| compound | symmetry | theory | electron band mass [m0] |
|---|---|---|---|
| NbOF3 | P-421m, tetragonal | r2SCAN+rVV10 | 1.30 |